Calculated properties

r2SCAN gives orthorhombic W3In2O12 (under biaxial strain of +1.5% in the (001) plane) a theoretical bandgap of 5.03 eV.
rMS-RPBEl gives Hg3PbTe4 (Amm2, #38) (ordered, space group Amm2) a DOS near EF (about ±0.4 eV) of 0.228 states/eV per atom.